DFT results

According to SG4, BaSr2SiO5 (space group Fmmm) (remark: doubtful: it includes the strain energy of another functional's geometry) has a ΔE_mix vs. I4/mcm Ba3SiO5 and I4/mcm Sr3SiO5 of 38.53 meV atom⁻¹.